Simulation summary

At the transition-state theory on r²SCAN+rVV10 level, the reaction O-H* + HfCl4 → O-HfCl3* + HCl at a full inhibitor layer of ethanol (bound by EtOH + OH* → C2H5O* + H2O; 5.6 per nm²), less one molecule per cell, on OH-covered Cu2O(100) (5.6 bridging OH per nm²), a model for native Cu oxide (lateral cell area 1.43 nm², under 10 Pa of gas) (remark: not checked against measurements; with estimated vibrations) shows a log10(r_net / s⁻¹) per site at 150 °C, competing reactions neglected of 1.7, a log10(r_net / s⁻¹) per site at 250 °C, competing reactions neglected of 1.3 and a log10(r_net / s⁻¹) per site at 350 °C, competing reactions neglected of 1.0.